| Formula | Symmetry | System | Method | Result |
|---|---|---|---|---|
| CdMgTe<sub>2</sub> | Pm | T = 300 K | r2SCAN+rVV10 | median speed (heat carriers along the best direction) 1.1 km/s; median lifetime (heat carriers along the best direction) 31 ps |
| Tb<sub>2</sub>Te<sub>4</sub>O<sub>11</sub> | C2/c | T = 600 K | DFT-r2SCAN | median speed (heat carriers along the best direction) 2.0 km/s; median lifetime (heat carriers along the best direction) 4.8 ps |
| BiY<sub>2</sub>O<sub>2</sub> | I4/mmm | T = 300 K | DFT-r2SCAN | median speed (heat carriers along the worst direction) 1.7 km/s; median lifetime (heat carriers along the worst direction) 22 ps |
| AcBrClF | R3m | T = 600 K | r2SCAN+rVV10 | median speed (heat carriers along the worst direction) 0.95 km/s; median lifetime (heat carriers along the worst direction) 9.5 ps |